r2SCAN+rVV10 predicts that Tl2MnVCl6 in Fm-3m has a mean atomic volume of 24 Å^3/atom. r2SCAN+rVV10 gives MgHgPO4 in P1 a mean atomic volume of 15 Å^3/atom.